| Formula | Space group | System | experiment | Theory | Result |
|---|---|---|---|---|---|
| Ag2HgBr4 | Cmmm | - | - | r²SCAN+rVV10 | crystal density 6.57 g/cm³; formation energy with respect to competing phases 9 meV per atom; cohesive energy per atom 2.33 eV per atom |
| NaMn2AsTe | P21/m | - | - | r²SCAN+rVV10 | crystal density 4.65 g/cm³; formation energy with respect to competing phases 31 meV per atom; cohesive energy per atom 3.36 eV per atom |
| tetragonal chromium antimonate (CrSbO₄) | #109 | - | - | r²SCAN+U | crystal density 6.08 g/cm³ |
| TlHg5Br11 | C2/m | - | - | r²SCAN+rVV10 | crystal density 6.56 g/cm³; formation energy with respect to competing phases 7 meV per atom; cohesive energy per atom 1.90 eV per atom |
| monoclinic KSbSe₂S | #4 | - | - | r²SCAN+rVV10 | crystal density 3.64 g/cm³; cohesive energy per atom 3.05 eV per atom |
| cotunnite-type tantalum oxynitride | - | - | - | DFT-r2SCAN | crystal density 12.35 g/cm³; formation energy with respect to competing phases 260 meV per atom; cohesive energy per atom 7.12 eV per atom |
| hexagonal GaTc₂C | #194 | - | - | DFT-r2SCAN | crystal density 9.19 g/cm³; formation energy with respect to competing phases 231 meV per atom; cohesive energy per atom 5.70 eV per atom; total DOS at the Fermi energy 0.58 per eV per atom |
| LiAgS | C2/m | - | - | r²SCAN+rVV10 | crystal density 4.70 g/cm³; formation energy with respect to competing phases 33 meV per atom; cohesive energy per atom 3.40 eV per atom |
| triclinic rubidium tetratitanate (Rb₂Ti₄O₉) | #2 | no spin | - | DFT-r2SCAN | crystal density 3.28 g/cm³; cohesive energy per atom 6.06 eV per atom |
| lautite (CuAsS) | #62 | - | CuAsS (lautite, Pna21): density = 4.9 g/cm³ (measured) | DFT-PBE | crystal density 4.74 g/cm³; formation energy with respect to competing phases -22 meV per atom; cohesive energy per atom 3.37 eV per atom; total DOS at the Fermi energy 0.04 per eV per atom |
| MgAl2H8 | C2/m | - | MgAl2H8 (P-3m1): density = 1.1 g/cm³ | r²SCAN+rVV10 | crystal density 1.38 g/cm³; formation energy with respect to competing phases 25 meV per atom; cohesive energy per atom 2.65 eV per atom |
| rhombohedral Lu₂SeF₄ | #166 | - | - | DFT-r2SCAN | crystal density 8.78 g/cm³; formation energy with respect to competing phases 63 meV per atom; cohesive energy per atom 5.88 eV per atom |